Calculated properties

Pt₂Si (diplatinum silicide) (I4/mmm), freestanding (112) thin film (t = 0.61 nm), conduction along [11̄0] at 300 K, 3 atomic planes thick
functional: PBEsol + non-self-consistent spin-orbit coupling on rescaled r2SCAN geometries
remark: not checked against measurements
ballistic conductance per width: 2.32 G₀/nm
ballistic conductance per cross-sectional area: 0.295 ×10¹⁵ S/m²
ratio to the bulk's ballistic conductance per area: 0.573
ratio to the bulk's conductivity (at the same constant relaxation time): 0.301